First-principles data

The (1 1 1) facet of AsRh2 (Fm-3m, cubic) was studied in PET-MAD, on structures that it relaxed and DFT didn't (remark: on (111), next to Rh), where its dissociative adsorption barrier of gas-phase CO (MLIP, on MLIP-relaxed structures) equals 2.53 eV, its dissociation barrier of adsorbed CO (MLIP, on MLIP-relaxed structures) equals 4.36 eV, its transition-state energy for CO dissociation (MLIP energies and geometries) equals 2.53 eV and its CO dissociation final-state energy E_FS (adjacent fragments, ML potential energies and geometries) equals 2.47 eV.